With HSE, we obtain for O at an interstitial site in amorphous In-Zn oxide (In:Zn = 1:3 at. ratio) (at a site where it rests at charge 0 as a peroxide ion, with O bonded to Zn at 1.94 Å, Zn at 2.09 Å, In at 2.42 Å, and O bonded to Zn at 2.01 Å, In at 2.16 Å, Zn at 2.50 Å) (remark: a learned potential made the glass; not checked against measurements, and a related check on crystals missed; one site in one model) a transition level ε(0/−2) measured from the VBM of 1.62 eV. Calculations on a tetragonal P4mm KNbO3(001) ferroelectric capacitor with Ag(001) electrodes under short-circuit boundary conditions (17 cation planes thick, ending in NbO2, fcc Ag strained to fit the film, abrupt single-domain model, polarity named as it started) with PBEsol with a finer k-mesh on r2SCAN+rVV10 geometries (remark: the same calculation in HSE06 missed its lab check; the film lost most of its polarization as it relaxed; sensitive to the k-mesh; carriers spilled into the film in r2SCAN+rVV10, so barriers and fields reflect a pinned band edge, not the interface; rough, as the potential in the film isn't linear) yield an n-type SBH (polarization away from the interface) of -0.41 eV, an electron barrier height for polarization directed toward the interface of -0.43 eV, a Schottky barrier for holes ΦBp (P away from the contact) of 1.93 eV and a hole SBH at the interface on the head side of the polarization vector of 1.94 eV. With PBEsol ΔSCF on HSE06 geometries, we obtain for an In atom (bonded to 4 O at 2.12 to 2.36 Å and 1 Si at 2.65 Å; 1.9 Å from the defect's centre; 1.1 Å into the amorphous InGaZnO4 from the interface) at an O vacancy (charge 0; 0.4 Å into the amorphous SiO2 from the interface) in a stack of atomistic model 2 of the all-amorphous SiO2-on-InGaZnO4 stack (remark: atoms' shifts narrowly missed their lab check; one small model of the interface; includes a wider rearrangement of the stack) an In 3d core-level shift (CLS) referenced to the same atom in the defect-free cell of -0.21 eV, a ΔEB^initial(In 3d) vs. the same atom without the defect of 0.05 eV and a core-hole screening contribution to the In 3d shift with respect to the same atom in the absence of the defect of -0.26 eV. With PBEsol (partly with r2SCAN force constants) + T-matrix and Boltzmann transport, we obtain for P replacing Be in α-BeO (charge state +3, free-carrier scattering neglected, directionally averaged) (remark: the same calculation in r2SCAN missed its lab check on dopants that give free carriers; the defect's scattering is probably a little low; from a small supercell, whose images affect the defect strongly; the force constants are rough) a defect density required to reduce the lattice thermal conductivity by 10% at 300 K of 5e+18 cm⁻³ and a defect density required to reduce the lattice thermal conductivity by 50% at 300 K of 6e+19 cm⁻³. Calculations on adsorbed Al(CH3)Cl on Ru(0001) with rev-vdW-DF2 (remark: some starts fell apart, so it may be short-lived) yield a net Bader charge of the adsorbate of 0.59 e, an adsorption-induced work function shift Δφ for a surface area of 1.02 nm² per adsorbate of -0.15 eV and a highest harmonic wavenumber of the adsorbate of 3026 cm-1. Calculations on O⁺ elimination from CrO2Cl(NH2)⁺ in vacuum to yield CrOCl(NH2) with ωB97M-V//ωB97X-D3(BJ) (remark: not checked against measurements; unsure, as CCSD(T) disagrees; the double hybrid and the other functionals disagree) yield a dissociation energy at 0 K of 7.36 eV. With r²SCAN, we obtain for Mo-site Al at the energy barrier top for 1/2[11-1] shear on (112) in cubic Mo (Im-3m) a net atomic charge of Al from Bader analysis, site nearest the fault plane of 1.06 e, a nearest-neighbor distance of Al on the site nearest the fault plane of 2.675 Å, a net atomic charge of Al from Bader analysis, far from the fault of 1.01 e, a distance between Al and its closest neighboring atom, far from the fault of 2.754 Å and a defect relaxation volume away from the fault, in the bulk-like region of -1.2 Å3. Calculations on a H interstitial next to Si replacing Al in theta-Al2O3 (lowest formation energy configuration for each q) with DD-r2SCAN (remark: not checked against measurements) yield a minimum principal component of the elastic dipole tensor for q = 0 (positive = expansive) of -4.6 eV, a second-largest principal component of the elastic dipole tensor for charge state 0 (positive if the defect expands the lattice) of 2.9 eV and an elastic dipole tensor, max. principal value (q = 0, > 0 for expansion) of 5.7 eV. Calculations on AlN (P63mc) (wurtzite structure, under a constant hydrostatic pressure of 8 GPa, in shear on (0001) along [1-100], other stresses relaxed, stress and strain counted from the hydrostatic state) with r²SCAN yield a ΔV/V0 at shear strain γ = 21% of -1.0 %, a ΔV/V0 at shear strain γ = 24.5% of -1.6 %, a ΔV/V0 at shear strain γ = 28% of -2.4 % and a ΔV/V0 at shear strain γ = 31.5% of -3.5 %. With r2SCAN+rVV10, we obtain for a substrate-free HfO2 film with a thickness of 6 cation layers, cut parallel to the (001) plane of the polar Pca21 crystal (polar axis [001], coverage of 2 H2O per 26 Å² on each face, with 1 H⁺ per 26 Å² shifted from the positive face to the negative face) (remark: not checked against measurements) a longitudinal surface stress along the 5.01 Å edge of the surface cell (negative if compressive) of 0.02 N/m, a surface stress σs perpendicular to the 5.01 Å cell vector (negative if compressive) of -1.37 N/m and an abs. shear surface stress (along the 5.01 Å cell axis) of 0.42 N/m. With r2SCAN+rVV10 with PBEsol's Born charges and ε∞, we obtain for TiO2 in the rutile structure with Al on 1 of the Ti sites and Li on 1 of the interstitial sites in 16 formula units (most stable configuration found, fully relaxed cell, monoclinic Cm, parent rutile axes with a ≤ b, monodomain, constant strain, T = 0 K) (remark: this method missed its lab check; the rutile cell can't hold a distortion that may lower it; undoped rutile TiO2 comes out much too soft) an average static dielectric constant of 102, a static κ along the a axis of 80.9, a zero-frequency dielectric constant for E ∥ b of 84.9 and a static k value in the c direction of 142. With scalar-relativistic r2SCAN, we obtain for a pair of neutral Li and Ne atoms in vacuum (lowest-energy state found, ratio of the interatomic potential to the unscreened nuclear repulsion) (remark: not checked against measurements) a ratio of the interatomic potential to the unscreened nuclear Coulomb repulsion at 1.2 Å of 0.00958, a ratio of the interatomic potential to the unscreened nuclear Coulomb repulsion at 1.3 Å of 0.00632, a ratio of the interatomic potential to the unscreened nuclear Coulomb repulsion at 1.4 Å of 0.00421, a ratio of the interatomic potential to the unscreened nuclear Coulomb repulsion at 1.5 Å of 0.00287, a ratio of the interatomic potential to the unscreened nuclear Coulomb repulsion at 1.6 Å of 0.00202 and a ratio of the interatomic potential to the unscreened nuclear Coulomb repulsion at 1.8 Å of 0.00116. With HSE, we obtain for a vacancy of N in wurtzite GaN (P63mc) (charge 0, spin 1/2, about Cs symmetry, nucleus: Ga with 3 N at 1.95 to 1.96 Å, with the most spin) (remark: the isotropic part lacks core polarization) an A_iso(⁶⁹Ga) of 766 MHz and a ⁶⁹Ga anisotropic hyperfine parameter b (A∥ = a + 2b) of 32.7 MHz. With ωB97X-D3(BJ), we obtain for gaseous Zn(allyl)2⁻ (doublet, rearranged, anion of: bis(allyl)zinc) a net Hirshfeld charge on the Zn atom of 0.03 e and a Hirshfeld spin population ρ_spin(Zn) of 0.70. Calculations on a Ga vacancy near the interface of Al2O3 on GaN(0001) (0.8 Å into the GaN from interface 1, the Ga face, (0001), of GaN against Al2O3, at a site bonded to 3 N + 1 O, Fermi level at the VBM of GaN, against α-Ga) with HSE (remark: one site in one model; a broken-symmetry spin state; a hybrid's energy for a metal is a doubtful reference; not checked against measurements) yield a formation energy (q = 0) of 7.39 eV. With r2SCAN+rVV10, we obtain for the reaction Ge-O + H2 → Ge-H + H-O of one molecule with one Ge-O bond in amorphous GeO2 (at one 1.75 Å bond picked as typical, with the attacked Ge bonded to 4 O, and the leaving O to 2 Ge at an angle of 132° to the bond) (remark: this method missed its lab check on reaction energies; a learned potential made the glass; reducing the cations instead may be far more favourable) a ΔG_rxn (25 °C, each gas at 1 bar) of 0.97 eV, a ΔG_rxn (400 °C, each gas at 1 bar) of 1.45 eV and a ΔG_rxn (900 °C, each gas at 1 bar) of 2.10 eV. With DD-PBE0, we obtain for one added water molecule (whole or as two hydroxyls) in amorphous In-Zn oxide (In:Zn = 1:2) (mean across sites adjacent to voids) (remark: a learned potential made the glass; not checked against measurements, and a related check on crystals missed) an E(2 OH) − E(intact molecule) of -0.68 eV. With transition-state theory on PBE0-D3(BJ), we obtain for the gas-phase reaction GaCl2(OiPr) → GaCl2(OH) + propene (remark: not checked against measurements) a common logarithm of the unimolecular rate coefficient in the high-pressure limit (s⁻¹), 200 °C of -12.4, a common logarithm of the unimolecular rate coefficient in the high-pressure limit (s⁻¹), 300 °C of -7.8 and a common logarithm of the unimolecular rate coefficient in the high-pressure limit (s⁻¹), 400 °C of -4.6. Calculations on the etch step (*Si)(*SiH)2SiH + HCl(g) → (*SiH)2SiHCl + *SiH (HCl breaking the Si-Si back bond) on Si(110), with one H on each top Si atom (1.25 nm² cell) with HSE06-D3(BJ)//r2SCAN+rVV10 (remark: its k-points omit Γ, so the gap may be too wide) yield a calculated initial thin-slab band gap including surface states of 2.51 eV, a slab HOMO energy vs. vacuum before the reaction step of -5.54 eV, a position of the slab's lowest empty level prior to reaction, with the vacuum level set to zero of -3.03 eV, a calculated band gap of the thin slab at the transition state, including surface states of 2.30 eV and a calculated Eg of the thin slab with adsorbed products, surface states included of 2.54 eV. With r²SCAN, we obtain for Hf replacing La in hexagonal La2O3 (remark: this charge state isn't settled) a minimum Hf–O interatomic distance in charge state +1 of 2.12 Å, an off-center displacement of Hf (charge state +1) of 0.21 Å, a minimum Hf–O interatomic distance in charge state -1 of 2.02 Å and an off-center displacement of Hf (charge state -1) of 0.69 Å. With transition-state theory on RPBE//r2SCAN+rVV10, we obtain for the reaction Cl* + H* → HCl(g) (recombinative desorption) at two bonded surface atoms (Ge-Cl and Ge-H) on Si(110) with H termination away from the reaction site (1.25 nm² supercell) (remark: r2SCAN+rVV10 missed its lab check on barriers; the products lie above the transition state) a log10(k/s⁻¹) at 400 °C of 0.6, a log10(k/s⁻¹) at 600 °C of 3.5, a log10(k/s⁻¹) at 800 °C of 5.4 and a log10(k/s⁻¹) at 1000 °C of 6.6. Calculations on tetrakis(tert-butoxo)hafnium adsorbed on a full inhibitor layer of acetylacetone (enol) (bound by Hacac + NH2* → C5H7O2* + NH3; 3.4 per nm²), less one molecule per cell, on amorphous Si3N4 with 4.3 NH2 and 4.3 NH per nm² (1.16 nm² cell) with transition-state theory on rev-vdW-DF2//r2SCAN+rVV10 (remark: not checked against measurements; crowded by its periodic images; one patch of a glass that a learned potential made; the slab has a lower form; with estimated vibrations) yield an Arrhenius activation energy of molecular desorption at 250 °C of 1.20 eV, a log10[k_des,mol (s⁻¹)] at 150 °C of 9.7 and a log10[k_des,mol (s⁻¹)] at 250 °C of 12.4. Calculations on an O atom (bonded to 2 Si at 1.62 to 1.63 Å with an angle of 126°; 4.2 Å into the amorphous SiO2 from the electrode's outer plane) in a stack of amorphous SiO2 between Mo(110) electrodes with 1.8 more O per nm² with r²SCAN (remark: one small model of the interface; the stack has a lower, rebuilt form) yield a Bader partial charge q of oxygen (ground state) of -1.68 e and an electron accumulation on the atom upon its core ionization, counted over bands within approx. 1 eV of the Fermi level of 0.00. Calculations on NaCl-type LaSb (after r2SCAN structural relaxation) with HSE06 + Boltzmann transport with a constant mean free path (remark: the same calculation in r2SCAN missed its lab check; without dispersion, so weakly bound layers or chains may lie too far apart; its Fermi surface is small, so slight doping could change this greatly) yield an apparent carrier concentration from the magnitude of the mean Hall coefficient at 295 K of 0.130 ×10²² cm⁻³ and a Hall-effect mobility at 295 K per nm of carrier mean free path of 2.40 cm²/(V s). Calculations on a Cl interstitial in cubic Ir (Fm-3m) (at 1 bar Cl2, assuming no compound formation) with PBEsol on rescaled r2SCAN geometries (remark: not checked against measurements; the small cell strains the interstitial, raising its energy) yield a log₁₀ ceq (dissolved Cl atoms per host atom, T = 100 °C) of -117.2, a log₁₀ ceq (dissolved Cl atoms per host atom, T = 400 °C) of -67.3 and a log₁₀ ceq (dissolved Cl atoms per host atom, T = 800 °C) of -44.0. With RPBE//rev-vdW-DF2, we obtain for an adlayer of dmap on Si-terminated NiSi2(111) (1.54 nm² cell, dmap: 1-dimethylamino-2-propoxide) (remark: not checked against measurements) an E_form per adsorbate (average), coverage 4.6 nm⁻², gas-phase references CH4, H2O, NH3 and H2 of 6.39 eV. With LDA, we obtain for wurtzite Al0.75Sc0.25N with Zn on 4.17% of the cation sites and Hf on 4.17% of the cation sites (stress-free, one quasi-random Al32Sc12Hf2Zn2N48 cell) (remark: not checked against measurements) an a-axis lattice parameter of 3.230 Å and a cell length c of 4.949 Å. With rev-vdW-DF2, we obtain for Cu_Co in FM Co(0001) (site depth 1.9 Å) a Cu height above the topmost atoms of the clean surface of -1.97 Å, a displacement Δr of Cu from its nominal lattice site of 0.03 Å, a shortest Cu–Co distance of 2.46 Å, a Bader effective charge of Cu of -0.07 e, a change in the slab's magnetic moment of -1.7 μB and a maximum atomic displacement d_max in the host of 0.03 Å. With r2SCAN+rVV10, we obtain for the reaction N-H* + Sn(NMe2)4 → N-Sn(NMe2)3* + HNMe2 (first ligand exchange) on alpha-cristobalite SiO2 (101) with NH2 sites at an areal density of 4.9 per nm² (1.63 nm² supercell) (remark: not checked against measurements; the surface is metastable, as it has a lower form) an adsorption energy of the reactant before it reacts (negative values mean binding) of -0.88 eV, an energy of reaction between isolated reactants and isolated products of -0.67 eV, a reaction energy from separated reactants to separated products, best site found of -0.79 eV, a reaction energy from separated reactants to adsorbed products, before desorption of -0.82 eV and an energy needed to release the adsorbed product into the gas phase of 0.15 eV. Calculations on a near-interface N vacancy in SiO2/Si3N4 (at a depth of 1.1 Å in amorphous SiO2 from interface 1, 3-fold coordinated by Si) with HSE (remark: one site in one model; shallow levels aren't counted; the defect moves or rebonds away from this site; probably a metastable form) yield a stable charge state q at EF = EV (amorphous Si3N4) of 1 e and a stable charge state at the CBM of amorphous Si3N4 of -1 e. Calculations on P substituting for Ti at the (011) twin boundary in C54 TiSi2 (one solute atom per 1.13 nm², with a the shortest axis and c the longest) with r²SCAN (remark: not checked against measurements; the fracture surfaces are metastable) yield a ΔW_sep per solute atom (Rice-Wang), solute at the most stable site of either fracture surface, negative for embrittlement of -2.84 eV, a change in work of separation per unit area (solute at its most stable site on either fracture surface) of -0.40 J m⁻² and an E(solute at its most stable site on either fracture surface) − E(solute substituted in bulk TiSi2) of -3.68 eV. With ωB97M-V//ωB97X-D3(BJ), we obtain for dissociative electron ionisation of isolated C5F12 to CF3CF2CFCF2CF3⁺ + F + 2e⁻ (cation rearranged) (parent molecule: perfluoropentane) a thermodynamic threshold energy at 0 K of 14.08 eV.